First-principles data

r2SCAN run on V2CuAl [P21/m], (001) surface, ending in CuAl over 2 V finished: outer atoms move out from slab middle (Al) = 0.09 Å, outer atoms move out from slab middle (Cu) = -0.12 Å
r2SCAN+rVV10 run on CrSeS [P2_1/m] finished: exfoliation energy = 28.2 meV/Å², exfoliation energy = 96 meV/atom, layer states at Fermi level = 0.49 per eV per atom, layer work function = 6.08 eV, layer net moment = 2.18 μB per formula unit